DFT results

Q: What does HSE give for CHgNP [P2_1/m, no. 11] (remark: doubtful: it includes the strain energy of another functional's geometry)?
A: The HgCN2–HgCP2 mixing energy (P21/c endmembers as reference) is -244.8 meV atom⁻¹.